| compound | symmetry | functional | result |
|---|---|---|---|
| ordered Mg2RuGe0.5Si0.5 | P-6m2, #187 | r2SCAN meta-GGA | states at the Fermi level per eV per atom of its element (Ru 4d) 0.90; states at the Fermi level per eV per atom of its element (Ge 4s) 0.047; states at the Fermi level per eV per atom of its element (Ge 4p) 0.63; states at the Fermi level per eV per atom of its element (Si 3p) 0.64 |
| Zr5Zn3In | P63/mcm, #193 | r2SCAN meta-GGA | states at the Fermi level per eV per atom of its element (Zr 4d) 1.16; states at the Fermi level per eV per atom of its element (Zn 3d) 0.024; states at the Fermi level per eV per atom of its element (In 5s) 0.023; states at the Fermi level per eV per atom of its element (In 5p) 0.11 |